{"compound": "single-layer WSe2 with an amorphous HfO2 overlayer", "system": "O atom (bonded to 3 Hf at 1.99 to 2.17 Å; 0.2 Å from the defect's centre; 6.2 Å into the amorphous HfO2 from the interface) at an O vacancy (charge +2; 6.4 Å into the amorphous HfO2 from the interface) in a stack", "method": "HSE06 on HSE06+D3(BJ) geometries", "remark": "one small model of the interface; includes a wider rearrangement of the stack; an unsure alignment; atoms move off their sites; the defect has rebonded away from its first site", "ground-state intrinsic atomic orbital (IAO) charge on the oxygen atom [e]": -0.77}
{"compound": "MgZnSe2", "space_group": "P-4m2", "system": "P on Se's site, an ordered alloy", "method": "r2SCAN+rVV10 with HSE06 band edges", "remark": "a charge may not be stable; the host's gap may be too narrow; this method missed its lab check", "trap level Et − Ev (0/2+) [eV]": 0.17, "trap depth Ec − Et (0/2+) [eV]": 2.77}
{"compound": "amorphous HfO2 with 6.7 OH per nm²", "system": "reaction O-AlCl2* + H2O → O-AlCl(OH)* + HCl (co-reactant's ligand exchange; following O-H* + AlCl3 → O-AlCl2* + HCl; the grafted Al is bonded to one O and one OH of the surface), 1.19 nm² cell", "method": "HSE06-D3(BJ)//r2SCAN+rVV10", "remark": "r2SCAN+rVV10 missed its lab check on barriers; a lower path may exist; one patch of a glass that a learned potential made; the barrier may be largely the molecule's release from another site", "intrinsic activation energy (adsorbed state to transition state) [eV]": 1.11, "energy of the transition state with respect to the infinitely separated reactants [eV]": 0.26, "ΔE‡_rev (adsorbed products → TS) [eV]": 0.22, "overall Ea (max. rise from any state to a later state, incl. desorption) [eV]": 1.33}
{"compound": "cubic tantalum", "space_group": "Im-3m", "system": "mixed 1/2⟨111⟩ dislocation (character angle 71°) with an S interstitial, Burgers vector 1/2⟨111⟩, line along ⟨111⟩, glide plane (110), one defect per 8.5 Å of line", "method": "GGA-PBEsol", "distance between S and its closest neighboring atom in the bulk [angstrom]": 2.22, "net charge on the sulfur atom from Löwdin population analysis, in the bulk [e]": 0.30}
{"compound": "elementary step SiH3N(CH3)2* → SiH2N(CH3)2* + H* on the Si termination of C54-TiSi2(111) at 8.8 nm⁻² Si precoverage", "system": "1.36 nm² cell", "method": "optB88-vdW//rev-vdW-DF2", "remark": "the same calculation in rev-vdW-DF2 missed its lab check on clean surfaces' barriers", "reaction barrier measured from the adsorbed reactant [eV]": 0.77, "reverse reaction barrier with respect to separately adsorbed products [eV]": 1.01, "ETS − E(gas-phase reactant) [eV]": -0.13}
{"compound": "breaking of the Si-Ge bond in a cluster model of SiGe, SiH2(GeH3)-GeH3, on reaction with HF2⁻ in the aqueous phase", "system": "4 further explicit waters, etchant at 1 mol/L, associative path", "method": "ωB97M-V/SMD//B3LYP-D4", "remark": "this method missed its lab check; ωB97M-V's barriers for Ge and SiGe are far above those from measured etch rates", "overall free-energy barrier ΔG‡ (25 °C, largest climb from the reactants or any earlier minimum) [kJ/mol]": 80.6, "log10(k_Eyring/s⁻¹) per bond at 25 °C with 1 mol/L etchant": -1.3, "log10 of the dilute-limit bimolecular TST rate constant per bond in M⁻¹ s⁻¹ at 25 °C": -1.3}
{"compound": "amorphous 3:1:1 indium-gallium-zinc oxide", "system": "O atom (neighbours In at 2.09 Å (which has 5 O), In at 2.14 Å (5 O), Zn at 2.21 Å (4 O), In at 2.21 Å (5 O); 2.48 Å from the defect) at an O vacancy with one H 2.9 Å away (charge -1; as H on metal; the missing O was bonded to 2 In, 1 Ga and 1 Zn; the metals nearest to the vacant site are Ga at 1.4 Å, In at 2.0 Å, In at 2.2 Å, Zn at 2.4 Å and Ga at 3.2 Å)", "method": "r2SCAN ΔSCF", "remark": "not checked against measurements; a learned potential made the glass; the structure isn't a minimum in HSE06; it may ionize in a larger cell; metals trap two of the electrons, and in HSE06 such forms are almost never as stable as charge +1; without the cell's charged background, about 0.2 eV higher per unit of positive charge", "core-electron binding energy shift ΔCEBE of O 1s from the O mean in the defect-free film [eV]": -0.28}
{"compound": "m-phase HfO2(001) on an amorphous SiO2 layer", "system": "O vacancy (charge +2; 4.9 Å into the amorphous SiO2 from the interface; nearest its centre are O at 2.1 Å, Si at 2.2 Å and Si at 2.3 Å) in a stack", "method": "PBEsol on HSE06 geometries", "remark": "atoms' shifts narrowly missed their lab check; one small model of the interface", "defect-induced chemical shift of the oxygen 1s binding energy (initial state, one atom, lower-valued of 2 environments at 3.7 Å from the defect centre) [eV]": 0.79, "defect-induced O 1s BE shift without final-state effects (one atom 3.7 Å from the defect center, higher signed value of the 2 site types there) [eV]": 1.04, "defect-induced O 1s BE shift in the initial-state approximation (one atom, 3.8 Å from the defect center) [eV]": 1.29, "defect-induced Si 2p BE shift in the initial-state approximation (one atom, 3.9 Å from the defect center) [eV]": 0.65, "defect-induced Si 2p BE shift in the initial-state approximation (one atom, 4.0 Å from the defect center) [eV]": 1.82}
{"compound": "reaction Hf(MeCp)2(NH3)* → Hf(MeCp)2(NH2)* + H* on Hf/N-terminated HfN(100)", "method": "rev-vdW-DF2", "remark": "this method missed its lab check", "reaction barrier measured from the adsorbed reactant [eV]": 0.39}
{"compound": "aluminum nitride", "system": "complex formed by substitutional B on the Al site and a N interstitial, charge +3, Cs symmetry, local vibrational mode: the 3rd highest of 5, shared by the defect's N and B", "method": "RPBE at r2SCAN's lattice", "remark": "the structure may be metastable in r2SCAN", "harmonic vibrational frequency [cm⁻¹]": 1169}
{"compound": "tetragonal ditantalum silicide", "space_group": "I4/mcm", "system": "freestanding 1.76 nm thick membrane with (101) surface orientation, made, 27 atomic layers, both faces Ta-terminated and cut 0.34 Å above the next Si layer", "method": "r²SCAN", "remark": "this method missed its lab check on elements' work functions", "work function [eV]": 3.99}
{"compound": "amorphous 2:1:3 indium-gallium-zinc oxide", "system": "Zn atom (bonded to 4 O at 1.83 to 2.25 Å), defect-free, quenched sample 7", "method": "LAK on r2SCAN geometries", "remark": "such values missed their lab check; a learned potential made the glass", "⁶⁷Zn NQCC (C_Q) [MHz]": -32.9}
{"compound": "hexagonal CoSn", "space_group": "P6/mmm", "system": "CoSn-type structure, in shear on (0001) along [-12-10], other stresses relaxed", "method": "RPBE", "true stress in shear at 1.4% strain [GPa]": 0.91, "true stress in shear at 3.5% strain [GPa]": 2.26, "true stress in shear at 7% strain [GPa]": 4.39, "true stress in shear at 10.5% strain [GPa]": 6.29, "true stress in shear at 14% strain [GPa]": 7.86, "true stress in shear at 17.5% strain [GPa]": 9.04}
{"compound": "amorphous Al2O3 with 7.2 F per nm²", "system": "surface Al atom (bonded to F and 4 O, and to N of the adsorbate; 1.7 Å below the adsorbate-free surface's top heavy atom) beside intact adsorbed SiMe2(NMe2)2, coverage 0.90 per nm²", "method": "r2SCAN ΔSCF on r2SCAN+rVV10 geometries", "remark": "its lab check passed, but had no case like this; one small patch, and a learned potential made the glass; the surface is metastable, as it has a lower form; its calibration, in a metal, may not carry over", "binding energy Eb of the aluminum 2p3/2 level with respect to the vacuum level of the surface without adsorbates (calibrated to one measured line) [eV]": 81.77}
{"compound": "clean distorted cubic TaN(100) surface with an adsorbed Pd_2 cluster", "system": "lowest form found, unreacted with the surface", "method": "RPBE", "remark": "the same calculation in r2SCAN+rVV10 missed its lab check; this method wrongly makes the bulk metal magnetic; a soft, vacancy-free slab, unlike the real crystal", "E_form per atom (vs. bulk metal) [eV]": 0.50}
{"compound": "reaction Al(C2H5)I2* → AlI2* + C2H5* on Al/Cu-terminated η2-CuAl(001) (axes b < c < a)", "method": "r2SCAN+rVV10//rev-vdW-DF2", "remark": "the same calculation in rev-vdW-DF2 missed its lab check", "reaction barrier measured from the adsorbed reactant [eV]": 0.57, "ETS − E(gas-phase reactant) [eV]": -1.86}